* Ge2BiSbS2Te3 (Cm): DFT-HSE06 (remark: doubtful: it includes the strain energy of another functional's geometry) excess enthalpy over a mechanical mixture of R3m Ge2Bi2S2Te3 and R3m Ge2Sb2S2Te3 -0.711 meV atom⁻¹